Computed values

## HfO4W (Cmmm)
WC results
density of states within about 0.2 eV of the Fermi level: 0.751 states/eV per atom